crystal & theory & remark & BDE at 0 K [eV] \\
\hline
gas-phase dissociation Hf(SiH3)(OMe)3 → Hf(OMe)3 + SiH3 & r2SCAN-D4//ωB97X-D3(BJ) & not checked against measurements & 2.72 \\
the gas-phase dissociation NiF(OH) → NiF + OH & ωB97M-V//ωB97X-D3(BJ) & not checked against measurements & 4.04 \\